Crystal; Symmetry; System; Theory; Calculated band gap [eV]
Cs2HfO3; Cmcm; -; HSE; 2.42
Ac2Al9Ba4H; C2; NSP calculation; r²SCAN; 0.00